Calculated properties

substrate-free HfO2 film 8 cation layers thick, cut parallel to the (-101) plane of the monoclinic P21/c crystal, surface loading of 2 H2O for every 35 Å² of each face; r2SCAN+rVV10 (remark: not checked against measurements); change from the bulk in the spacing between cation layers 1 and 2 (counted from the surface, mean of both faces) -4.0 %; change from the bulk in the spacing between cation layers 2 and 3 (counted from the surface, mean of both faces) 1.9 %; change from the bulk in the spacing between cation layers 3 and 4 (counted from the surface, mean of both faces) 0.2 %; change from the bulk in the spacing between cation layers 4 and 5 (counted from the surface, mean of both faces) 0.0 %
amorphous In-Ga-Zn oxide (In:Ga:Zn = 10:1:1), O atom (neighbours Zn at 1.88 Å (which has 3 O), In at 2.10 Å (5 O), In at 2.17 Å (6 O); 2.61 Å from the defect) at interstitial H (charge -1; as H on metal; nearest metals In at 1.8 Å, In at 2.0 Å, Ga at 3.2 Å, In at 3.3 Å and Zn at 3.5 Å); LAK ΔSCF on r2SCAN geometries (remark: not checked against measurements; a learned potential made the glass; usually not the lowest form at this charge; without the cell's charged background, about 0.2 eV higher per unit of positive charge); core-level O 1s binding-energy shift (relative to its element's mean in the defect-free film) -0.58 eV